Calculated properties

Q: What does PBEsol give for the Zr2CN(11-20) surface (space group R-3m) (9.8 Å thin film)?
A: The mean density of states in a window of roughly ±0.2 eV centred on E_F is 0.405 states/eV per atom.